{"compound": "CaRhBi", "space_group": "P-62m, #189", "system": "ion: Ca, by: vacancy", "method": "the learned potential PET-MAD (on structures that the potential relaxed and DFT didn't)", "Em for Ca vacancy migration (ML potential) [eV]": 1.44, "MLIP migration energy for three-dimensional vacancy-mediated Ca diffusion [eV]": 2.72}